Calculated properties

Task: estimate the LDA result for an anatase TiO<sub>2</sub> supercell of 8 formula units with 1 Y and 1 P substituting for Ti (lowest-energy configuration found, zero stress, space group Cm, ideal anatase axes with a ≤ b) (remark: not checked against measurements; the anatase cell is partly reconstructed).
Answer: lattice constant a 3.504 angstrom, b-axis lattice constant 3.724 angstrom, cell length c 10.253 angstrom, formula-unit volume 33.17 Å³ and largest absolute difference between a cell angle and 90° 7.3 deg

Q: What does PBEsol give for wurtzite-type AlN with indium substituted on 8.33% of the cation sites ((0001) growth plane, +3% biaxial strain, disorder represented by a single quasi-random Al<sub>44</sub>In<sub>4</sub>N<sub>48</sub> supercell) (remark: not checked against measurements)?
A: The a is 3.241 angstrom and the c-axis length is 4.947 angstrom.

Q: What does LDA give for Ti-doped polar orthorhombic ZrO<sub>2</sub> (Pca2₁) with Ti on 18.8% of cation sites (relaxed lattice parameters and positions (zero stress), one Zr<sub>26</sub>Ti<sub>6</sub>O<sub>64</sub> SQS, no configurational averaging) (remark: not checked against measurements)?
A: The a is 5.174 angstrom, the b lattice parameter is 4.950 angstrom and the c-axis length is 4.981 angstrom.

Task: estimate the PBEsol result for rock salt Al0.67Sc0.33N with Ti on 6.25% of the cation sites and compensating vacancies on 2.08% of the cation sites (stress-free, one quasi-random Al28Sc16Ti3N48 cell) (remark: not checked against measurements).
Answer: a 4.223 angstrom